* hexagonal La2O3, Hf–O defect pair (Hf_La–O_i), charge +2, spin 1/2, about C1 symmetry, nucleus: O with 1 Hf at 2.05 Å and 3 La at 2.43 to 3.03 Å, 2.43 Å from the atom with the most spin: r²SCAN on HSE06 geometries (remark: in a test radical the isotropic part was over 25% off the all-electron value) a_iso(¹⁷O) -55.5 MHz, anisotropic ¹⁷O hyperfine coupling constant b (A∥ = a + 2b) -44.0 MHz